Calculated properties

Compound	Symmetry	Functional	Mean atomic volume [Å³ per atom]
Pt3Cu2In	Cmmm	PET-OMat-S (machine-learned potential)	15
MnGa3	Fmmm	r2SCAN	15
SnTi2Se6	P-31m	rev-vdW-DF2	23
Ba3Fe2ZnO9	P-3m1	PBEsol	12
TiSiNbGe3	C2	r2SCAN	16
Ta2NbMo3	P4/mmm	PBEsol	16
RuNiCu2	R3m	SevenNet-0 (machine-learned potential)	12
Rb2MgIBr3	C2/m	HSE06	38
Y2Hf3TiRh6	I4mm	SevenNet-0 (machine-learned potential)	18
LaNiGe2	Cmcm	PET-OMat-S (machine-learned potential)	19
Co3Zn	P4/mmm	PBEsol	11
Sc4Si2N	I4/mmm	PBEsol	18